Simulation summary

* ThCs₂I₆ (#164): HSE06+BSE (remark: doubtful) binding energy of the lowest direct exciton 1.085 eV, energy of the lowest bright exciton 3.057 eV, refractive index at 589 nm with excitons 2.218
* MgSiO₃ (magnesium metasilicate) (#72): G0W0+BSE binding energy of the lowest direct exciton 1.188 eV, energy of the lowest bright exciton 6.733 eV, refractive index at 589 nm with excitons 1.528; vs experiment: MgSiO3 (enstatite): refractive index = 1.66 (at 589 nm, single listed value)
* CaO₂ (calcium peroxide) (#15), -3% (001) biaxial strain: G0W0+BSE binding energy of the lowest direct exciton 1.758 eV, refractive index at 589 nm with excitons 1.835; vs experiment: unstrained CaO2 (tetragonal, I4/mmm): refractive index = 1.895 (at 589 nm)
* NbScSr₂O₆ (#225), in the unit cell of Sr₂AlNbO₆: HSE06+BSE binding energy of the lowest direct exciton 0.474 eV, refractive index at 589 nm with excitons 2.265
* KNa3O2 (P-4m2): HSE06+BSE binding energy of the lowest direct exciton 0.732 eV, energy of the lowest bright exciton 2.719 eV, refractive index at 589 nm with excitons 2.106
* InLi₅O₄ (#10): G0W0+BSE binding energy of the lowest direct exciton 0.809 eV, energy of the lowest bright exciton 5.044 eV, refractive index at 589 nm with excitons 1.843
* NaCsSeF₆ (#149), -1% (0001) biaxial strain: HSE06+BSE binding energy of the lowest direct exciton 2.467 eV, energy of the lowest bright exciton 3.424 eV, refractive index at 589 nm with excitons 1.634
* SrB₂HfO₆ (#167): HSE06+BSE binding energy of the lowest direct exciton 1.118 eV, energy of the lowest bright exciton 6.168 eV, refractive index at 589 nm with excitons 1.817
* ZnTlF₃ (#221): HSE06+BSE binding energy of the lowest direct exciton 0.593 eV, energy of the lowest bright exciton 4.580 eV, refractive index at 589 nm with excitons 1.979
* SnLiRbCl₆ (#149), +0.8% (0001) biaxial strain: HSE06+BSE binding energy of the lowest direct exciton 2.028 eV, energy of the lowest bright exciton 3.045 eV
* Rb2CaMgF6 (Fm-3m), at 3 GPa: HSE06+BSE binding energy of the lowest direct exciton 1.391 eV, refractive index at 589 nm with excitons 1.524
* Sc₃YO₈ (#8), +1.6% (010) biaxial strain: HSE06+BSE binding energy of the lowest direct exciton 1.079 eV, energy of the lowest bright exciton 4.175 eV, refractive index at 589 nm with excitons 2.126